Computed values

compound  space group  case  experimental value  functional  remark  result
PbGeSO6  P312  -  -  r²SCAN  -  c13 69.26 GPa; c33 175.3 GPa; c44 48.30 GPa; ν_VRH 0.297; v_L (polycrystal) 5.966 km/s; isotropic aggregate V_S 3.204 km/s
SrZrTeO6  P312  -  -  N12  -  c13 49.40 GPa; c33 93.75 GPa; c44 36.65 GPa; ν_VRH 0.298; v_L (polycrystal) 5.448 km/s; isotropic aggregate V_S 2.923 km/s
EuNi2Ga  P6_3/mmc  -  -  r²SCAN  -  c13 27.06 GPa; c33 98.08 GPa; c44 17.95 GPa; maximum site-projected spin moment 6.774 Bohr magnetons; ν_VRH 0.299; v_L (polycrystal) 3.907 km/s
COSe  R3m  on the lattice of COS  -  HSE06+D3  -  c13 2.37 GPa; c33 43.34 GPa; c44 2.32 GPa; ν_VRH 0.286
H4GeNBr3  R3  -  -  rev-vdW-DF2  doubtful: it relaxed to a cell whose proportions differ from the given one's by over 8%  c13 7.65 GPa; c33 8.36 GPa; c44 8.92 GPa; 50th-percentile optical transition energy 4.383 eV; ν_VRH 0.252
AlPSnS  P3m1  -  -  r2SCAN+D3(BJ)  -  c13 13.66 GPa; c33 29.84 GPa; c44 10.94 GPa; ν_VRH 0.242
USnS  P4/nmm  -  -  PBEsol  -  c13 22.40 GPa; c33 175.8 GPa; c44 52.77 GPa; maximum site-projected spin moment 1.861 Bohr magnetons; ν_VRH 0.242; v_L (polycrystal) 4.094 km/s
Hf2MoCd  P4/mmm  -  -  PBEsol  -  c13 98.54 GPa; c33 140.1 GPa; c44 54.07 GPa; ν_VRH 0.323; v_L (polycrystal) 4.000 km/s; isotropic aggregate V_S 2.044 km/s
MgSc2Se4  P-42m  -  -  PBEsol  -  c13 22.58 GPa; c33 32.65 GPa; c44 12.34 GPa; ν_VRH 0.350; v_L (polycrystal) 3.259 km/s; isotropic aggregate V_S 1.563 km/s
InB4PSb4  I-4  -  -  PBEsol  -  c13 57.67 GPa; c33 173.4 GPa; c44 81.00 GPa; ν_VRH 0.209; Vickers hardness (empirical model) 10.31 GPa; v_L (polycrystal) 5.572 km/s
ZnAu  P4/mmm  on the lattice of TaAu  -  PBEsol  -  c13 65.77 GPa; c33 79.42 GPa; c44 9.71 GPa; ν_VRH 0.428; v_L (polycrystal) 2.697 km/s; isotropic aggregate V_S 0.957 km/s
IrCo5  P-62m  -  -  PBEsol  -  c13 134.7 GPa; c33 450.6 GPa; c44 117.1 GPa; maximum site-projected spin moment 1.698 Bohr magnetons; ν_VRH 0.275; v_L (polycrystal) 5.848 km/s
hexagonal CdTe  -  -  CdTe (F-43m): longitudinal speed of sound = 3.08 km/s; CdTe (zincblende, F-43m): Poisson's ratio = 0.41, transverse speed of sound = 1.7 km/s (300 K)  PBEsol  -  c13 28.11 GPa; c33 71.53 GPa; c44 11.81 GPa; ν_VRH 0.350; v_L (polycrystal) 3.210 km/s; isotropic aggregate V_S 1.540 km/s
KHBr2  I4/mcm  -  -  optB88-vdW  -  c13 12.90 GPa; c33 23.99 GPa; c44 5.82 GPa; ν_VRH 0.313; v_L (polycrystal) 3.178 km/s; isotropic aggregate V_S 1.658 km/s
TaTi3O8  R-3  -  -  PBEsol  -  c13 210.7 GPa; c33 300.8 GPa; c44 99.51 GPa; maximum site-projected spin moment 0.165 Bohr magnetons; ν_VRH 0.348; v_L (polycrystal) 7.623 km/s
PS2  P-3m1  -  -  LDA  -  c13 13.01 GPa; c33 53.81 GPa; c44 13.67 GPa; ν_VRH 0.272
ZrSiSe4  I4_1/amd  -  -  r²SCAN  -  c13 49.55 GPa; c33 193.2 GPa; c44 36.18 GPa; ν_VRH 0.292; v_L (polycrystal) 4.931 km/s; isotropic aggregate V_S 2.671 km/s
Cr6AlSi  P4/mmm  -  -  PBEsol  doubtful  c13 127.3 GPa; c33 322.6 GPa; c44 129.7 GPa; maximum site-projected spin moment 1.470 Bohr magnetons; ν_VRH 0.252; v_L (polycrystal) 7.054 km/s
RbLiCdSe2  I-4m2  -  -  LDA  -  c13 15.02 GPa; c33 48.02 GPa; c44 9.44 GPa; ν_VRH 0.280; v_L (polycrystal) 3.122 km/s; isotropic aggregate V_S 1.727 km/s
LaZnSi  P-6m2  -  -  PBEsol  -  c13 45.25 GPa; c33 121.4 GPa; c44 64.51 GPa; ν_VRH 0.200; v_L (polycrystal) 5.247 km/s; isotropic aggregate V_S 3.212 km/s
Li2SiSO6  R3  -  -  PBEsol  -  c13 12.19 GPa; c33 139.5 GPa; c44 25.19 GPa; ν_VRH 0.255
Sr2PdAl  R3m  -  -  r²SCAN  -  c13 12.42 GPa; c33 30.06 GPa; c44 4.70 GPa; ν_VRH 0.371; v_L (polycrystal) 2.983 km/s; isotropic aggregate V_S 1.352 km/s
Al6Si5  R-3c  -  -  PBEsol  -  c13 48.20 GPa; c33 169.3 GPa; c44 39.32 GPa; ν_VRH 0.274; v_L (polycrystal) 7.593 km/s; isotropic aggregate V_S 4.237 km/s
Zr4FeCu3  P4/mmm  -  -  r²SCAN  -  c13 99.33 GPa; c33 166.7 GPa; c44 35.67 GPa; maximum site-projected spin moment 1.841 Bohr magnetons; ν_VRH 0.359; v_L (polycrystal) 4.845 km/s